DFT results

- Cr4Ga [I4/m]: SevenNet-l3i5 (machine-learned potential) (remark: without LO-TO splitting) ω_max(Γ) 247 cm⁻¹
- WMoSi2C4 [P3m1]: PBEsol (remark: without LO-TO splitting) ω_max(Γ) 817 cm⁻¹